Computed values

formula  space group  case  functional  average nearest-neighbor outward relaxation at the defect site [Å]  greatest distance moved by any host atom [Å]
Fe5PtPdNi  #25  neutral Ni monovacancy, supercell of 32 atoms  DFT-r2SCAN  -0.009  0.080
LiTaRuSi  #216  neutral Si monovacancy, supercell of 32 atoms  DFT-r2SCAN  0.008  0.052
tritin tetraoxide  #55  neutral O monovacancy (site 2 of 2), supercell of 42 atoms  DFT-r2SCAN  0.015  0.283
YbOs2  #194  neutral Os monovacancy (6-fold site), supercell of 36 atoms  DFT-r2SCAN  0.003  0.043
Rb2TeAt6  #87  neutral Rb monovacancy, supercell of 36 atoms  DFT-r2SCAN  0.019  0.111
Ti3InS6  #148  neutral In monovacancy, supercell of 40 atoms  DFT-r2SCAN  0.001  0.095
Ge6S3SeTe2  #6  neutral Te antisite on the Se site, supercell of 48 atoms  DFT-PBEsol  0.082  0.127
Mg2Cu  #70  neutral Mg monovacancy (site 1 of 2), supercell of 36 atoms  DFT-r2SCAN  -0.026  0.230
RaPdO3  #186  neutral Pd monovacancy, supercell of 30 atoms  DFT-r2SCAN  0.272  0.354
Nb3WV2C6  #6  neutral Nb monovacancy (site 1 of 3), supercell of 24 atoms  DFT-r2SCAN  0.005  0.126
Ir6InAl  #123  neutral Al antisite on the Ir site (next to 4 Al and 8 Ir), supercell of 32 atoms  DFT-r2SCAN  -0.015  0.093
Ga4Al2PAs5  #6  neutral Ga monovacancy (site 2 of 4), supercell of 24 atoms  DFT-PBEsol  -0.337  0.599
SrCuGa6  P4/mmm  neutral Ga vacancy (next to 5 Ga), 32-atom cell  DFT-r2SCAN  -0.205  0.227
Mg2ScZn  #216  neutral Zn monovacancy, supercell of 32 atoms  DFT-r2SCAN  -0.026  0.032
In8P3As5  #160  neutral P antisite on the In site (site 2 of 8), supercell of 48 atoms  DFT-r2SCAN  -0.107  0.127
Sc3Zr5N8  #166  neutral N monovacancy (next to 2 Sc and 4 Zr), supercell of 32 atoms  DFT-r2SCAN  0.053  0.066
Hf3Mn8Al  P3m1  neutral Al-on-Mn antisite (next to 6 Mn), 36-atom cell  DFT-PBEsol  0.059  0.060
LaNi2O4  #88  neutral La monovacancy, supercell of 28 atoms  DFT-r2SCAN  0.197  0.274
La2AsSe  #123  neutral As monovacancy, supercell of 32 atoms  DFT-r2SCAN  0.079  0.094
Mg3Pt3Al2  #193  neutral Al monovacancy, supercell of 32 atoms  DFT-r2SCAN  0.006  0.191
Hf4Zr3C2N5  #1  neutral Hf monovacancy (site 1 of 4), supercell of 42 atoms  DFT-r2SCAN  0.111  0.115
ZrWMo2S8  #156  neutral S monovacancy (site 8 of 8), supercell of 36 atoms  r²SCAN+rVV10  -0.002  0.081
CoN2O2I  Pnma  neutral O vacancy (site 1 of 2), 48-atom cell  r²SCAN+D3(BJ)  0.117  0.253
Hf2Se3Te  #12  neutral Se monovacancy (site 2 of 3), supercell of 24 atoms  r²SCAN+D3(BJ)  0.013  0.055